AuCu (Pm3̄m, cubic) (ε_biax = +1.2% in the (001) plane) was studied in DFT (LDA), where its electronic DOS in a window of about ±0.2 eV centered on the Fermi energy equals 0.307 states/eV per atom and its average band velocity magnitude at EF equals 10.69 10⁵ m/s.